Simulation summary

Within r²SCAN+rVV10, the etch step (*Ge)2(*GeH)GeH + H2O(g) → (*Ge)(*GeH)GeH(OH) + *GeH (H2O breaking the Ge-Ge back bond) on Ge(100)-(2×1), with one H on each dimer atom (1.28 nm² cell) is found to have a Ge-O separation at the saddle point (bond formed in the reaction) of 1.94 angstrom, a Ge-H separation at the saddle point (bond formed in the reaction) of 1.84 angstrom, an interatomic O-H distance in the activated complex (bond cleaved by the reaction) of 1.18 angstrom, a r‡(Ge-Ge), bond cleaved in the reaction of 3.50 angstrom and a lower limit of the imaginary vibrational frequency at the transition state of 555 1/cm. Rh on Hf's site in monoclinic HfO2 [P21/c] (charge -1) was studied in r²SCAN, where its Q_O (Bader, single atom at r = 5.3 Å from the defect centre) equals -1.29 e and its Q_O (Bader, single atom at r = 5.5 Å from the defect centre) equals -1.30 e. Within optB88-vdW//r²SCAN+rVV10, the reaction O-H* + SiMe2(C2H4CF3)(NMe2) → O-SiMe2(C2H4CF3)* + HNMe2 (SiMe2(C2H4CF3)(NMe2) = (dimethylamino)dimethyl(3,3,3-trifluoropropyl)silane) on methylated amorphous SiO2 with 2.8 Si-CH3/nm² and 1.4 OH/nm² (model of SiOCH) (in-plane cell area 1.45 nm²) (remark: not checked against measurements; one patch of a glass that a learned potential made; the slab may have a lower form) is found to have an E(adsorbed products) − E(separated reactants) of -1.84 eV, a reaction energy to the fully separated products, referenced to the separated reactants of -1.38 eV and a product desorption energy of 0.46 eV. Within HSE06 (relaxed in HSE06), interstitial O in amorphous In-Ga oxide (In:Ga = 1:1) (at a site where it rests at charge 0 as a peroxide ion, with O bonded to Ga at 1.91 Å, In at 2.34 Å, and O bonded to In at 2.13 Å, In at 2.28 Å) (remark: a learned potential made the glass; not checked against measurements, and a related check on crystals missed; one site in one model; includes a lasting rearrangement of the glass) is found to have a defect correlation energy U_eff of -0.48 eV. The reaction WF6 → WF5* + F* at a full inhibitor layer of acetic acid (bound by AcOH + OH* → C2H3O2* + H2O; 5.4 per nm²), less one molecule per cell, on amorphous Al2O3 with 7.2 OH/nm² (in-plane cell area 1.11 nm²) was studied in rev-vdW-DF2//r²SCAN+rVV10 (remark: not checked against measurements; a product has no bond to the surface, and might desorb; a surface atom is drawn up, over an unknown barrier; one patch of a glass that a learned potential made; the reference layer relaxed to a lower form; the slab has a lower form), where its E(adsorbed products) − E(separated reactants) equals 0.22 eV. Within LAK ΔSCF on r²SCAN geometries, an O atom (bonded to 2 Hf at 2.02 to 2.17 Å and 1 W at 2.07 Å; 2.5 Å from the defect's centre; 1.9 Å into the orthorhombic Hf0.5Zr0.5O2 from the electrode's outer plane that the polarization points away from) at interstitial O (in the electrode's outer plane that the polarization points away from) in a stack of orthorhombic Hf0.5Zr0.5O2 between W(001) electrodes with 6.0 more O per nm² (remark: atoms' shifts narrowly missed their lab check; one small model of the interface; the stack has a lower, rebuilt form) is found to have an O 1s core-level shift relative to the same atom in the defect-free structure of -0.06 eV. the electron-induced dipolar dissociation of gaseous AsHCl2 into H⁻ and AsCl2⁺ was studied in ωB97M-V//ωB97X-D3(BJ) (remark: not checked against measurements), where its thermodynamic threshold (T = 0 K) equals 10.58 eV. Within RPBE//rev-vdW-DF2, the reaction CHCHCHCHCH* + O* → CHCHCHCHC* + OH* on Ru(0001) (remark: not checked against measurements) is found to have a reaction energy E_rxn, non-interacting separate adsorbates of 0.20 eV.